Relaxed structures from a DFT study of Ag on Zn's site in ZnSe (F-43m)

They can include metastable forms, forms that only their symmetry keeps from distorting, and reference structures, such as a clean host or a free molecule. Many lattices were held, and may come from another functional. Learned potentials proposed many of the starting structures, and made any amorphous part.

A supercell with the defect (1 Ag, 108 Se and 107 Zn atoms, charge -1), relaxed in r2SCAN:
216
Lattice="0 16.9995 0 -16.9995 0 0 0 0 16.9995" pbc="T T T"
Zn -11.326 0.006 0.028
Zn -14.167 2.816 0
Zn -8.487 2.845 -0.001
Zn -2.845 2.845 0.001
Zn -16.997 5.667 0
Zn -11.336 5.667 0
Zn -5.667 5.666 0
Zn -14.167 8.516 0
Zn -8.487 8.487 0.001
Zn -2.845 8.487 0
Zn -5.667 11.335 0
Zn -0.007 11.325 0.027
Ag -14.17 14.164 0.002
Zn -8.516 14.166 0
Zn -2.817 14.166 0
Zn -5.667 16.997 0
Se -15.585 1.41 1.419
Se -9.889 1.443 1.42
Se -4.252 1.417 1.419
Se -12.75 4.247 1.416
Se -7.076 4.257 1.421
Se -1.417 4.252 1.418
Se -15.582 7.086 1.416
Se -9.915 7.081 1.418
Se -4.257 7.076 1.421
Se -12.748 9.923 1.418
Se -7.081 9.915 1.418
Se -1.444 9.89 1.42
Se -9.923 12.748 1.418
Se -4.247 12.75 1.416
Se -7.085 15.583 1.416
Se -1.41 15.586 1.418
Se -15.663 12.67 1.496
Se -12.672 15.661 1.494
Zn -14.137 0.007 2.841
Zn -8.501 0.002 2.835
Zn -16.993 2.826 2.826
Zn -11.331 2.832 2.836
Zn -5.665 2.832 2.835
Zn -14.166 5.666 2.831
Zn -8.501 5.668 2.835
Zn -2.832 5.665 2.835
Zn -11.34 8.506 2.826
Zn -5.668 8.501 2.835
Zn -0.002 8.502 2.835
Zn -14.194 11.326 2.841
Zn -8.507 11.34 2.826
Zn -2.832 11.331 2.836
Zn -0.009 14.139 2.84
Zn -11.325 14.195 2.84
Zn -5.666 14.166 2.831
Zn -2.826 16.993 2.826
Se -1.416 1.416 4.25
Se -9.917 9.917 4.25
Se -12.747 12.749 4.242
Se -15.585 15.585 4.244
Se -12.746 1.444 4.277
Se -7.079 1.42 4.253
Se -4.25 4.25 4.252
Se -15.585 4.252 4.251
Se -9.913 4.253 4.253
Se -12.747 7.081 4.251
Se -7.083 7.083 4.252
Se -1.42 7.08 4.253
Se -15.586 9.889 4.276
Se -4.253 9.913 4.253
Se -7.081 12.748 4.251
Se -1.444 12.746 4.277
Se -9.889 15.587 4.276
Se -4.251 15.585 4.251
Zn -14.166 14.166 5.65
Zn -11.33 0.002 5.665
Zn -5.665 0.001 5.666
Zn -14.167 2.846 5.679
Zn -8.499 2.833 5.667
Zn -2.831 2.831 5.663
Zn -11.332 5.667 5.665
Zn -5.666 5.666 5.666
Zn -0.001 5.665 5.666
Zn -14.165 8.488 5.679
Zn -8.502 8.502 5.664
Zn -2.833 8.499 5.667
Zn -11.34 11.34 5.659
Zn -5.667 11.332 5.665
Zn -0.002 11.33 5.664
Zn -8.488 14.165 5.678
Zn -2.846 14.167 5.679
Zn -16.993 16.992 5.66
Se -15.585 1.417 7.085
Se -9.912 1.421 7.087
Se -4.25 1.419 7.083
Se -1.419 4.25 7.083
Se -12.745 4.257 7.09
Se -7.082 4.251 7.084
Se -15.587 7.076 7.091
Se -9.914 7.083 7.083
Se -4.251 7.082 7.084
Se -12.747 9.916 7.085
Se -7.083 9.914 7.083
Se -1.42 9.913 7.086
Se -9.915 12.748 7.085
Se -4.257 12.745 7.09
Se -15.582 12.75 7.08
Se -12.75 15.582 7.08
Se -7.076 15.587 7.09
Se -1.417 15.585 7.085
Zn -8.501 0.001 8.501
Zn -2.831 0.002 8.498
Zn -11.331 2.832 8.501
Zn -5.667 2.833 8.5
Zn -0.002 2.832 8.498
Zn -14.166 5.666 8.5
Zn -8.5 5.667 8.5
Zn -2.833 5.667 8.5
Zn -11.331 8.501 8.499
Zn -5.667 8.5 8.5
Zn -0.002 8.501 8.501
Zn -14.166 11.335 8.5
Zn -8.501 11.331 8.498
Zn -2.832 11.331 8.501
Zn -16.997 14.166 8.5
Zn -11.335 14.167 8.5
Zn -5.667 14.166 8.5
Zn -14.167 16.997 8.5
Se -12.748 1.418 9.915
Se -7.083 1.419 9.916
Se -1.42 1.421 9.912
Se -9.914 4.25 9.917
Se -15.588 4.257 9.909
Se -4.251 4.251 9.915
Se -12.745 7.076 9.909
Se -7.082 7.082 9.915
Se -1.419 7.084 9.917
Se -15.585 9.915 9.914
Se -9.912 9.912 9.913
Se -4.25 9.914 9.917
Se -7.076 12.745 9.909
Se -1.417 12.747 9.914
Se -12.75 12.75 9.919
Se -15.582 15.582 9.919
Se -9.915 15.585 9.915
Se -4.257 15.588 9.909
Zn -5.668 0.001 11.334
Zn -0.002 0.003 11.334
Zn -14.165 2.846 11.321
Zn -8.502 2.83 11.336
Zn -2.835 2.835 11.333
Zn -11.332 5.665 11.335
Zn -5.666 5.666 11.334
Zn -0.001 5.668 11.334
Zn -14.167 8.488 11.321
Zn -8.499 8.499 11.332
Zn -2.83 8.502 11.336
Zn -16.992 11.34 11.34
Zn -11.331 11.331 11.335
Zn -5.665 11.332 11.335
Zn -14.166 14.166 11.35
Zn -8.488 14.166 11.321
Zn -2.846 14.165 11.32
Zn -11.34 16.992 11.34
Se -15.587 1.444 12.722
Se -4.253 1.421 12.746
Se -7.083 4.25 12.747
Se -12.747 4.252 12.749
Se -1.42 4.253 12.746
Se -15.584 7.081 12.749
Se -9.913 7.08 12.746
Se -4.25 7.083 12.748
Se -12.746 9.89 12.723
Se -7.079 9.913 12.746
Se -1.416 9.917 12.75
Se -9.89 12.746 12.723
Se -4.252 12.747 12.748
Se -7.081 15.585 12.748
Se -1.444 15.587 12.722
Se -9.917 1.416 12.75
Se -15.584 12.747 12.756
Se -12.748 15.585 12.756
Zn -14.195 0.007 14.159
Zn -2.831 0.002 14.164
Zn -11.341 2.826 14.174
Zn -5.668 2.832 14.165
Zn -0.003 2.831 14.164
Zn -14.166 5.666 14.169
Zn -8.501 5.665 14.165
Zn -2.832 5.667 14.165
Zn -16.992 8.507 14.174
Zn -11.33 8.501 14.164
Zn -5.666 8.501 14.166
Zn -14.136 11.327 14.16
Zn -8.502 11.33 14.164
Zn -2.826 11.341 14.173
Zn -11.326 14.14 14.159
Zn -5.666 14.166 14.168
Zn -0.009 14.193 14.158
Zn -8.507 16.992 14.174
Se -12.671 12.674 15.506
Se -15.662 15.66 15.504
Se -12.748 1.41 15.581
Se -7.081 1.418 15.581
Se -1.444 1.444 15.579
Se -15.582 4.247 15.583
Se -9.916 4.252 15.581
Se -4.257 4.257 15.579
Se -12.75 7.086 15.583
Se -7.076 7.076 15.578
Se -1.417 7.082 15.581
Se -15.583 9.923 15.581
Se -9.89 9.89 15.579
Se -4.252 9.916 15.581
Se -1.411 12.747 15.581
Se -7.085 12.75 15.583
Se -9.922 15.585 15.581
Se -4.247 15.582 15.583
Zn -0.007 0.008 16.971
Zn -11.327 11.326 16.971

The perfect crystal (ZnSe), relaxed in r2SCAN with the lattice held:
{"group": "F-43m", "cell": {"a": 5.667}, "sites": [["Se", "4a", 0, 0, 0], ["Zn", "4c", 0.25, 0.25, 0.25]]}
